formula & space group & method & calculated minimum vertical band gap [eV] \\
\hline
La$_{3}$Se$_{6}$Y & P3m1 & HSE06 & 2.549 \\